Simulation summary

Calculations on CdS (P42/mnm) with r2SCAN (remark: doubtful) yield an average κ<sub>L</sub> at room temperature of 6.162 W/m-K, a phonon thermal conductivity κ<sub>ph</sub> in the plane normal to c at room temperature of 5.574 W/m-K and an isotopically pure lattice thermal conductivity κ<sub>pure</sub> at room temperature, averaged over x, y and z of 6.307 W/m-K. Experimentally, CdS (greenockite, P63mc) has a thermal conductivity of 14 W/(m K) (in the basal plane). Experimentally, CdS (hexagonal, P63mc) has a thermal conductivity of 15.9 W/(m K) (single crystal, 298 K).
Calculations on SnO<sub>2</sub> (No. 70) with r2SCAN yield an average κ<sub>L</sub> at room temperature of 24.67 W/m-K and an isotopically pure lattice thermal conductivity κ<sub>pure</sub> at room temperature, averaged over x, y and z of 25.38 W/m-K. Experiment gives SnO2 (P42/mnm) a thermal conductivity of 30.3 W/(m K) (ceramic, 311 K, 98% SnO2, bulk density 6.62 g/cm3).
With PET-MAD-S 1.6 (machine-learned potential), we obtain for GeSi<sub>3</sub> (No. 115) (at 6 GPa) an average κ<sub>L</sub> at room temperature of 93.90 W/m-K, a phonon thermal conductivity κ<sub>ph</sub> in the plane normal to c at room temperature of 99.51 W/m-K, a κ<sub>L</sub>,c(300 K) of 82.69 W/m-K and an isotopically pure lattice thermal conductivity κ<sub>pure</sub> at room temperature, averaged over x, y and z of 105.4 W/m-K. When Si0.75Ge0.25 (alloy, amorphous) is measured, the thermal conductivity is 0.76 W/(m K) (film, differential 3-omega) and the thermal conductivity is 0.76 W/(m K) (298 K, cross-plane, sputtered film).
Calculations on MgP<sub>4</sub> (No. 14) with PET-MAD-S 1.6 (machine-learned potential) yield an average κ<sub>L</sub> at room temperature of 7.875 W/m-K and an isotopically pure lattice thermal conductivity κ<sub>pure</sub> at room temperature, averaged over x, y and z of 7.948 W/m-K.
With r2SCAN, we obtain for PbGe<sub>3</sub>Si<sub>8</sub> (No. 156) (remark: doubtful; metallic, and in good metals electrons carry most of the heat; the lattice part leaves out scattering by electrons, so may be too high) an average κ<sub>L</sub> at room temperature of 27.29 W/m-K, a phonon thermal conductivity κ<sub>ph</sub> in the plane normal to c at room temperature of 37.11 W/m-K and a κ<sub>L</sub>,c(300 K) of 7.642 W/m-K.
Calculations on B1 BaO (at 2 GPa) with PET-OMat-S (machine-learned potential) yield an average κ<sub>L</sub> at room temperature of 4.210 W/m-K and an isotopically pure lattice thermal conductivity κ<sub>pure</sub> at room temperature, averaged over x, y and z of 4.218 W/m-K. Experimentally, BaO (Fm-3m) at ambient pressure has a thermal conductivity of 3 W/(m K) (ceramic, 298 K).
Calculations on HfSnO<sub>4</sub> (No. 65) with PET-OMAD-S (machine-learned potential) yield an average κ<sub>L</sub> at room temperature of 27.64 W/m-K and an isotopically pure lattice thermal conductivity κ<sub>pure</sub> at room temperature, averaged over x, y and z of 28.13 W/m-K.
With PET-OMAD-S (machine-learned potential), we obtain for 2H-CuAlO<sub>2</sub> an average κ<sub>L</sub> at room temperature of 46.59 W/m-K, a phonon thermal conductivity κ<sub>ph</sub> in the plane normal to c at room temperature of 46.28 W/m-K, a κ<sub>L</sub>,c(300 K) of 47.21 W/m-K and an isotopically pure lattice thermal conductivity κ<sub>pure</sub> at room temperature, averaged over x, y and z of 47.09 W/m-K. In experiments on CuAlO2 (delafossite, R-3m), the thermal conductivity is 3.5 W/(m K) (298 K) and the thermal conductivity is 3.5 W/(m K) (298 K, bulk material).